{"formula": "gas-phase dissociative electron attachment e⁻ + Ge(OH)(OtBu) → Ge(OtBu) + OH⁻", "xc": "CCSD(T)//ωB97X-D3(BJ)", "remark": "not checked against measurements", "thermochemical threshold energy at 0 K [eV]": 2.77}
{"formula": "gas-phase dissociative ionization e⁻ + ZrCl3(SMe) → ZrCl3 + SMe⁺ (rearranged) + 2 e⁻", "xc": "r2SCAN-D4//ωB97X-D3(BJ)", "remark": "not checked against measurements", "thermochemical threshold energy at 0 K [eV]": 11.53}
{"formula": "the gas-phase dissociative ionization e⁻ + CoCp(PMe3) → Co(PMe3) + Cp⁺ + 2 e⁻", "xc": "B2GP-PLYP-D3(BJ)//ωB97X-D3(BJ)", "remark": "not checked against measurements; a ground state's spin is unsure", "thermochemical threshold energy at 0 K [eV]": 12.36}
{"formula": "the gas-phase ion-pair formation e⁻ + ScEt2(NH2) → ScEt2⁺ (rearranged) + NH2⁻ + e⁻", "xc": "PBE0-D3(BJ)//ωB97X-D3(BJ)", "remark": "not checked against measurements", "thermochemical threshold energy at 0 K [eV]": 9.03}
{"formula": "gas-phase dissociative electron attachment e⁻ + Sc(NMe2)2(OH) → Sc(NMe2)(OH) + NMe2⁻", "xc": "ωB97M-V//ωB97X-D3(BJ)", "remark": "not checked against measurements", "thermochemical threshold energy at 0 K [eV]": 3.26}
{"formula": "gas-phase ion-pair formation e⁻ + InCl2(hmds) → InCl2⁻ + hmds⁺ (rearranged) + e⁻", "case": "hmds: bis(trimethylsilyl)amido", "xc": "ωB97M-V//ωB97X-D3(BJ)", "remark": "not checked against measurements", "thermochemical threshold energy at 0 K [eV]": 5.61}
{"formula": "gas-phase dissociative ionization e⁻ + W(CO)4(thf) → W(CO)3(thf) + CO⁺ + 2 e⁻", "case": "thf: tetrahydrofuran", "xc": "PBE0-D3(BJ)//ωB97X-D3(BJ)", "remark": "not checked against measurements", "thermochemical threshold energy at 0 K [eV]": 15.99}
{"formula": "gas-phase dissociative ionization e⁻ + Si(NH2)(NMe2) → Si(NH2) + NMe2⁺ (rearranged) + 2 e⁻", "xc": "r2SCAN-D4//ωB97X-D3(BJ)", "remark": "not checked against measurements", "thermochemical threshold energy at 0 K [eV]": 9.47}
{"formula": "gas-phase dissociative ionization e⁻ + MgCpPh → MgPh + Cp⁺ + 2 e⁻", "xc": "ωB97M-V//ωB97X-D3(BJ)", "remark": "not checked against measurements", "thermochemical threshold energy at 0 K [eV]": 11.97}
{"formula": "gas-phase ion-pair formation e⁻ + PCl2(NHtBu) → PCl(NHtBu)⁺ + Cl⁻ + e⁻", "xc": "CCSD(T)//ωB97X-D3(BJ)", "remark": "not checked against measurements", "thermochemical threshold energy at 0 K [eV]": 6.45}
{"formula": "gas-phase dissociative ionization e⁻ + Mg(NHMe)(NEtMe) → Mg(NHMe)⁺ + NEtMe + 2 e⁻", "xc": "B2GP-PLYP-D3(BJ)//ωB97X-D3(BJ)", "remark": "not checked against measurements", "thermochemical threshold energy at 0 K [eV]": 9.95}
{"formula": "gas-phase ion-pair formation e⁻ + Co(NMe2)2 → Co(NMe2)⁻ + NMe2⁺ (rearranged) + e⁻", "xc": "B2GP-PLYP-D3(BJ)//ωB97X-D3(BJ)", "remark": "not checked against measurements", "thermochemical threshold energy at 0 K [eV]": 7.84}